Computed values

[r²SCAN+U shifted to the HSE06 gap] NiFe3Cr2(PO4)6 (P1): refractive index extrapolated to infinite wavelength = 2.05, electronic contribution to the dielectric constant = 4.19, RI at 589 nm = 1.36, optical anisotropy Δn in the long-wavelength limit = 0.249, optical birefringence at 589 nm = 0.706, direct absorption edge (α = 1 μm⁻¹) = 1.53 eV
[r²SCAN+rVV10 shifted to the HSE06 gap] KLiScCl5 (C2/c): refractive index extrapolated to infinite wavelength = 1.69, electronic contribution to the dielectric constant = 2.87, RI at 589 nm = 1.72, optical anisotropy Δn in the long-wavelength limit = 0.018, optical birefringence at 589 nm = 0.020, Abbe no. = 33
[r²SCAN shifted to the HSE06 gap] Ca2CuTeO6 (P2_1/c): refractive index extrapolated to infinite wavelength = 1.94, electronic contribution to the dielectric constant = 3.77, RI at 589 nm = 1.99, optical anisotropy Δn in the long-wavelength limit = 0.045, optical birefringence at 589 nm = 0.055, Abbe no. = 25
[r²SCAN+U shifted to the HSE06 gap] RbMn3O8 (C2/m): refractive index extrapolated to infinite wavelength = 3.19, electronic contribution to the dielectric constant = 10.2, RI at 589 nm = 2.31, optical anisotropy Δn in the long-wavelength limit = 0.892, optical birefringence at 589 nm = 1.524, direct absorption edge (α = 1 μm⁻¹) = 0.96 eV
[r²SCAN+rVV10 shifted to the HSE06 gap] Zn(H2SO4)2(HSO4)2 (P2_1/c): refractive index extrapolated to infinite wavelength = 1.58, electronic contribution to the dielectric constant = 2.48, RI at 589 nm = 1.59, optical anisotropy Δn in the long-wavelength limit = 0.057, optical birefringence at 589 nm = 0.058, Abbe no. = 87
[r²SCAN+rVV10 shifted to the HSE06 gap] K2CuSb (Cmcm): refractive index extrapolated to infinite wavelength = 2.54, electronic contribution to the dielectric constant = 6.44, RI at 589 nm = 3.08, optical anisotropy Δn in the long-wavelength limit = 0.372, optical birefringence at 589 nm = 0.590, direct absorption edge (α = 1 μm⁻¹) = 2.22 eV
[r²SCAN+rVV10 shifted to the HSE06 gap] InAsSe3 (C2/m): refractive index extrapolated to infinite wavelength = 2.72, electronic contribution to the dielectric constant = 7.41, RI at 589 nm = 2.97, optical anisotropy Δn in the long-wavelength limit = 0.315, optical birefringence at 589 nm = 0.337, direct absorption edge (α = 1 μm⁻¹) = 1.23 eV
[r²SCAN+U shifted to the HSE06 gap] HgNiOsO6 (P312): refractive index extrapolated to infinite wavelength = 3.51, electronic contribution to the dielectric constant = 12.3, RI at 589 nm = 3.62, optical anisotropy Δn in the long-wavelength limit = 0.103, optical birefringence at 589 nm = 0.403, direct absorption edge (α = 1 μm⁻¹) = 1.20 eV
[r²SCAN+rVV10 shifted to the HSE06 gap] C12H16N6Zn (Fddd): refractive index extrapolated to infinite wavelength = 1.77, electronic contribution to the dielectric constant = 3.14, RI at 589 nm = 1.82, optical anisotropy Δn in the long-wavelength limit = 0.425, optical birefringence at 589 nm = 0.470, Abbe no. = 21
[r²SCAN+rVV10 shifted to the HSE06 gap] C7H13Cl2N3O2 (P2_1): refractive index extrapolated to infinite wavelength = 1.65, electronic contribution to the dielectric constant = 2.73, RI at 589 nm = 1.67, optical anisotropy Δn in the long-wavelength limit = 0.166, optical birefringence at 589 nm = 0.177, Abbe no. = 45
[r²SCAN shifted to the HSE06 gap] Cu3POSe3 (Cm): refractive index extrapolated to infinite wavelength = 2.83, electronic contribution to the dielectric constant = 7.99, RI at 589 nm = 3.22, optical anisotropy Δn in the long-wavelength limit = 0.298, optical birefringence at 589 nm = 0.247, direct absorption edge (α = 1 μm⁻¹) = 1.69 eV
[r²SCAN shifted to the HSE06 gap] Nb4Ir5Sb5 (I-4): refractive index extrapolated to infinite wavelength = 4.00, electronic contribution to the dielectric constant = 16.0, RI at 589 nm = 5.14, optical anisotropy Δn in the long-wavelength limit = 0.015, optical birefringence at 589 nm = 0.027, direct absorption edge (α = 1 μm⁻¹) = 1.92 eV
[r²SCAN+U shifted to the HSE06 gap] InUF6 (Fm-3m): refractive index extrapolated to infinite wavelength = 1.57, electronic contribution to the dielectric constant = 2.45, RI at 589 nm = 1.65, Abbe no. = 7.1, direct absorption edge (α = 1 μm⁻¹) = 3.22 eV, calculated energy difference ΔE (absorption onset minus band gap) = 0.08 eV
[r²SCAN+rVV10 shifted to the HSE06 gap] K5CuTeS2 (P4/mmm): refractive index extrapolated to infinite wavelength = 1.77, electronic contribution to the dielectric constant = 3.15, RI at 589 nm = 1.86, optical anisotropy Δn in the long-wavelength limit = 0.074, optical birefringence at 589 nm = 0.084, direct absorption edge (α = 1 μm⁻¹) = 3.32 eV
[r²SCAN+U shifted to the HSE06 gap] Mg6NiCoO8 (P4/mmm): refractive index extrapolated to infinite wavelength = 1.81, electronic contribution to the dielectric constant = 3.26, RI at 589 nm = 1.83, optical anisotropy Δn in the long-wavelength limit = 0.030, optical birefringence at 589 nm = 0.037, Abbe no. = 43
[r²SCAN+rVV10 shifted to the HSE06 gap] PaI3Br (C2/m): refractive index extrapolated to infinite wavelength = 1.98, electronic contribution to the dielectric constant = 3.93, RI at 589 nm = 2.04, optical anisotropy Δn in the long-wavelength limit = 0.206, optical birefringence at 589 nm = 0.238, Abbe no. = 22
[r²SCAN+rVV10 shifted to the HSE06 gap] Tl3Ba2USe6 (C2/m): refractive index extrapolated to infinite wavelength = 2.63, electronic contribution to the dielectric constant = 6.92, RI at 589 nm = 3.14, optical anisotropy Δn in the long-wavelength limit = 0.093, optical birefringence at 589 nm = 0.312, direct absorption edge (α = 1 μm⁻¹) = 2.08 eV
[r²SCAN shifted to the HSE06 gap] K2PbTeO6 (R3): refractive index extrapolated to infinite wavelength = 1.85, electronic contribution to the dielectric constant = 3.41, RI at 589 nm = 1.90, optical anisotropy Δn in the long-wavelength limit = 0.090, optical birefringence at 589 nm = 0.108, Abbe no. = 20
[r²SCAN+rVV10 shifted to the HSE06 gap] NaUSn2S6 (R3): refractive index extrapolated to infinite wavelength = 3.09, electronic contribution to the dielectric constant = 9.57, RI at 589 nm = 3.11, optical anisotropy Δn in the long-wavelength limit = 0.110, optical birefringence at 589 nm = 0.088, direct absorption edge (α = 1 μm⁻¹) = 1.13 eV
[r²SCAN shifted to the HSE06 gap] KPdZrF7 (Pnna): refractive index extrapolated to infinite wavelength = 1.57, electronic contribution to the dielectric constant = 2.46, RI at 589 nm = 1.59, optical anisotropy Δn in the long-wavelength limit = 0.061, optical birefringence at 589 nm = 0.070, Abbe no. = 42
[r²SCAN shifted to the HSE06 gap] K6Cu2O5 (C2/m): refractive index extrapolated to infinite wavelength = 1.75, electronic contribution to the dielectric constant = 3.06, RI at 589 nm = 1.82, optical anisotropy Δn in the long-wavelength limit = 0.276, optical birefringence at 589 nm = 0.392, Abbe no. = 10
[r²SCAN+U shifted to the HSE06 gap] TlBaMoF6 (P-31c): refractive index extrapolated to infinite wavelength = 1.70, electronic contribution to the dielectric constant = 2.88, RI at 589 nm = 1.73, optical anisotropy Δn in the long-wavelength limit = 0.004, optical birefringence at 589 nm = 0.007, Abbe no. = 25
[r²SCAN shifted to the HSE06 gap] Ca2MgNpO6 (P2_1/c): refractive index extrapolated to infinite wavelength = 1.98, electronic contribution to the dielectric constant = 3.91, RI at 589 nm = 2.02, optical anisotropy Δn in the long-wavelength limit = 0.018, optical birefringence at 589 nm = 0.019, Abbe no. = 33
[r²SCAN shifted to the HSE06 gap+SOC] SrBiCuS3 (Pnma): refractive index extrapolated to infinite wavelength = 2.95, electronic contribution to the dielectric constant = 8.70, RI at 589 nm = 3.52, optical anisotropy Δn in the long-wavelength limit = 0.100, optical birefringence at 589 nm = 0.366, direct absorption edge (α = 1 μm⁻¹) = 1.67 eV